DFT results

Crystal  Space group  System  Method  Remark  Result
AlB2-type YB2  No. 191  (10-11) face, 15.9 Å slab  r2SCAN  -  density of states within about 0.2 eV of the Fermi energy 0.288 states/eV per atom
AlYSi  No. 189  (10-10) face, 12.1 Å slab  r2SCAN  -  density of states within about 0.2 eV of the Fermi energy 0.580 states/eV per atom
SnRhSr  No. 129  -  HSEsol  -  density of states within about 0.2 eV of the Fermi energy 0.503 states/eV per atom
Ir3Mg2Sb  -  (10-10)-cut slab, film thickness ~8 Å, plane indexed on the ordered lattice, Zn replacing the outermost Mg atoms  optB88-vdW  -  density of states within about 0.2 eV of the Fermi energy 0.631 states/eV per atom
Ir2Pt  -  (010) film, about 12 Å thick, with Rh for the outermost Ir  PBEsol  -  density of states within about 0.2 eV of the Fermi energy 1.183 states/eV per atom
Cu4ScLa  No. 191  -  TM  -  density of states within about 0.2 eV of the Fermi energy 0.719 states/eV per atom
Cu2GdGe2  No. 139  (100) face, 4.0 Å slab  HSE06  doubtful  density of states within about 0.2 eV of the Fermi energy 0.244 states/eV per atom
CrWCN  P3m1  (11-20) surface, 4.2 Å film  PBEsol+SOC  -  density of states within about 0.2 eV of the Fermi energy 0.678 states/eV per atom; maximum site-projected spin moment 0.485 Bohr magnetons; maximum absolute m_orb over all atomic sites 0.005 Bohr magnetons
CuPt2  No. 139  (001) face, 11.2 Å slab  PBEsol  -  density of states within about 0.2 eV of the Fermi energy 1.437 states/eV per atom
FeSrN2  -  (110)-cut slab, film thickness ~9 Å, plane indexed on the ordered lattice, P replacing the outermost N atoms  PBEsol  -  density of states within about 0.2 eV of the Fermi energy 0.515 states/eV per atom
IrRuO4  No. 65  (010) face, 9.5 Å slab  PBEsol  -  density of states within about 0.2 eV of the Fermi energy 0.576 states/eV per atom
In2Pd3Sb  -  (110)-cut slab, film thickness ~12 Å, plane indexed on the ordered lattice, Ga replacing the outermost In atoms  r2SCAN  -  density of states within about 0.2 eV of the Fermi energy 0.449 states/eV per atom
AgRhSr4  -  (010)-cut slab, approximately 14 Å thick, indexed in the unit cell of the ordered structure  BEEF-vdW  -  density of states within about 0.2 eV of the Fermi energy 0.683 states/eV per atom
CsF2  No. 139  (001) face, 17.8 Å slab  PBEsol  -  density of states within about 0.2 eV of the Fermi energy 0.443 states/eV per atom
Zn4PdPt  -  (100)-cut slab, film thickness ~8 Å, plane indexed on the ordered lattice, Ag replacing the outermost Zn atoms  PBEsol  -  density of states within about 0.2 eV of the Fermi energy 0.302 states/eV per atom
InCuAuY  No. 216  (110) face, 4.8 Å slab  r2SCAN  -  density of states within about 0.2 eV of the Fermi energy 0.466 states/eV per atom
InSnBi  F-43m  -  r2SCAN  -  density of states within about 0.2 eV of the Fermi energy 0.373 states/eV per atom; average electron speed at the Fermi level 6.985 10⁵ m/s
Ga3Pt2Mg4  No. 12  (100) face, 13.6 Å slab  r2SCAN+D3(BJ)-ATM  -  density of states within about 0.2 eV of the Fermi energy 0.247 states/eV per atom
Hf3C2N  No. 164  -  vdW-DF3-opt2  -  density of states within about 0.2 eV of the Fermi energy 0.160 states/eV per atom
In4AuNi  No. 123  (101) face, 11.0 Å slab  AM05  -  density of states within about 0.2 eV of the Fermi energy 0.565 states/eV per atom
SnVTiS6  No. 146  -  vdW-DF3-opt1  -  density of states within about 0.2 eV of the Fermi energy 0.301 states/eV per atom
WSi2C3  No. 44  (010) face, 14.3 Å slab  PBEsol  -  density of states within about 0.2 eV of the Fermi energy 0.322 states/eV per atom
HfTiCu3  P4/nmm  -  PBEsol  -  density of states within about 0.2 eV of the Fermi energy 0.515 states/eV per atom; Hill shear modulus 55.88 GPa; isotropic Young's modulus in the Voigt–Reuss–Hill (VRH) scheme 149.0 GPa; C11 176.2 GPa; C12 139.2 GPa; C13 123.2 GPa
Ag2Pd6B  No. 225  (111) face, 18.5 Å slab  HSE06  doubtful  density of states within about 0.2 eV of the Fermi energy 0.244 states/eV per atom